Computed values

Crystal	System	Method	Remark	Thermochemical threshold energy at 0 K [eV]
the gas-phase ion-pair formation e⁻ + SbCl2(NHMe) → SbCl2⁻ + NHMe⁺ (rearranged) + e⁻	-	PBE0-D3(BJ)//ωB97X-D3(BJ)	not checked against measurements; a ground state's spin is unsure	6.84
gas-phase dissociative electron attachment e⁻ + P(vinyl)3 → P(vinyl)2⁻ + C2H3	-	CCSD(T)//ωB97X-D3(BJ)	not checked against measurements	1.81
GaBr⁻ formation by electron attachment to gas-phase GaFBr with loss of a neutral fluorine atom	-	CCSD(T)//ωB97X-D3(BJ)	not checked against measurements	2.82
the gas-phase dissociative electron attachment e⁻ + Sn(tBu)(NMe2)3 → Sn(NMe2)3⁻ + tBu	-	B2GP-PLYP-D3(BJ)//ωB97X-D3(BJ)	not checked against measurements	0.02
FeH(CO)⁻ formation by electron attachment to gas-phase FeH2(CO) with loss of a neutral hydrogen atom	-	r²SCAN-D4//ωB97X-D3(BJ)	not checked against measurements; a ground state's spin is unsure	0.70
gas-phase dissociative ionization e⁻ + Ru(CO)4(CNMe) → Ru(CO)3(CNMe)⁺ + CO + 2 e⁻	CNMe: methyl isocyanide	ωB97M-V//ωB97X-D3(BJ)	not checked against measurements; far from the other functionals	7.64
Ru(NH2)2⁺ + NH2 + 2e⁻ channel in electron ionization of gas-phase Ru(NH2)3	-	B2GP-PLYP-D3(BJ)//ωB97X-D3(BJ)	not checked against measurements	10.55
the gas-phase dissociative ionization e⁻ + MoHF4 → MoHF3 + F⁺ + 2 e⁻	-	B2GP-PLYP-D3(BJ)//ωB97X-D3(BJ)	not checked against measurements	21.20
gas-phase ion-pair formation e⁻ + ZnHEt → ZnEt⁺ + H⁻ + e⁻	-	r²SCAN-D4//ωB97X-D3(BJ)	not checked against measurements	9.64
gas-phase dissociative electron attachment e⁻ + MoCp(CO)(NO) → Mo(CO)(NO) + Cp⁻	-	B2GP-PLYP-D3(BJ)//ωB97X-D3(BJ)	not checked against measurements; the double hybrid and the other functionals disagree; a ground state's spin is unsure; spin-contaminated	3.79
gas-phase ion-pair formation e⁻ + InCl2(NHtBu) → InCl2⁻ + NHtBu⁺ (rearranged) + e⁻	-	B2GP-PLYP-D3(BJ)//ωB97X-D3(BJ)	not checked against measurements	4.34
MoF⁻ formation by electron attachment to gas-phase MoFCl with loss of a neutral chlorine atom	-	r²SCAN-D4//ωB97X-D3(BJ)	not checked against measurements; a ground state's spin is unsure	3.46
gas-phase dissociative electron attachment e⁻ + nPrCHO → CH2CHO⁻ + C2H5	parent molecule: butanal	PBE0-D3(BJ)//ωB97X-D3(BJ)	not checked against measurements	1.61
the gas-phase dissociative ionization e⁻ + NiO(OH) → Ni(OH)⁺ + O + 2 e⁻	-	B2GP-PLYP-D3(BJ)//ωB97X-D3(BJ)	not checked against measurements	11.97
the gas-phase dissociative ionization e⁻ + Sn(SiH3) → Sn + SiH3⁺ + 2 e⁻	-	r²SCAN-D4//ωB97X-D3(BJ)	not checked against measurements; an atom's spin-orbit lowering may be too small	10.43
gas-phase dissociative ionization e⁻ + Se(OEt)2 → Se(OEt)⁺ + OEt + 2 e⁻	-	r²SCAN-D4//ωB97X-D3(BJ)	not checked against measurements; a structure keeps a stray imaginary mode	10.66
the gas-phase dissociative ionization e⁻ + MoOCl(OEt) → MoO(OEt) + Cl⁺ + 2 e⁻	-	r²SCAN-D4//ωB97X-D3(BJ)	not checked against measurements	17.40
H⁻ formation from gaseous AlH2(OSiH3) by electron-induced ion-pair dissociation, leaving AlH(OSiH3)⁺	-	B2GP-PLYP-D3(BJ)//ωB97X-D3(BJ)	not checked against measurements	9.93
the gas-phase dissociative ionization e⁻ + Ru(allyl) → Ru + allyl⁺ + 2 e⁻	-	ωB97M-V//ωB97X-D3(BJ)	not checked against measurements; an atom's spin-orbit lowering may be too small	10.79
gas-phase electron-impact dissociative ionization Mg(NH2) + e⁻ → NH2⁺ + Mg + 2e⁻	-	ωB97M-V//ωB97X-D3(BJ)	not checked against measurements	12.84
the gas-phase dissociative ionization e⁻ + Ru(C6H6)2 → Ru(C6H6)⁺ + C6H6 + 2 e⁻	-	B2GP-PLYP-D3(BJ)//ωB97X-D3(BJ)	not checked against measurements	8.76
gas-phase dissociative ionization e⁻ + SiMe2(OiPr) → SiMe(OiPr) + CH3⁺ + 2 e⁻	-	PBE0-D3(BJ)//ωB97X-D3(BJ)	not checked against measurements	12.31
gas-phase dissociative ionization e⁻ + HfMeCl → HfCl + CH3⁺ + 2 e⁻	-	ωB97M-V//ωB97X-D3(BJ)	not checked against measurements	12.81
dissociative electron capture by gaseous NbS2 to give NbS + S⁻	-	r²SCAN-D4//ωB97X-D3(BJ)	not checked against measurements	2.93
the gas-phase dissociative ionization e⁻ + Ti(SH) → Ti + SH⁺ + 2 e⁻	-	PBE0-D3(BJ)//ωB97X-D3(BJ)	not checked against measurements; a ground state's spin is unsure	13.86
Y(OH)⁺ + OH + 2e⁻ channel in electron ionization of gas-phase Y(OH)2	-	CCSD(T)//ωB97X-D3(BJ)	not checked against measurements	11.10
dissociative electron capture by gaseous WOF4 to give WF4 + O⁻	-	B2GP-PLYP-D3(BJ)//ωB97X-D3(BJ)	not checked against measurements	5.96
TiI⁺ + O + 2e⁻ channel in electron ionization of gaseous TiOI	-	r²SCAN-D4//ωB97X-D3(BJ)	not checked against measurements	14.02
gas-phase ion-pair formation e⁻ + InMe(SiMe3) → In(SiMe3)⁺ + CH3⁻ + e⁻	-	CCSD(T)//ωB97X-D3(BJ)	not checked against measurements	7.71
gas-phase dissociative electron attachment e⁻ + CF3CHFCHF2 → CHF2CHF⁻ (as loosely held pieces) + CF3	parent molecule: 1,1,1,2,3,3-hexafluoropropane	CCSD(T)//ωB97X-D3(BJ)	not checked against measurements	2.16
gas-phase dissociative ionization e⁻ + Li(MeCp) → Li⁺ + MeCp + 2 e⁻	-	ωB97M-V//ωB97X-D3(BJ)	not checked against measurements	8.89
the gas-phase dissociative electron attachment e⁻ + Mo(CO)3(PF3) → Mo(CO)3 + PF3⁻	-	B2GP-PLYP-D3(BJ)//ωB97X-D3(BJ)	not checked against measurements	1.90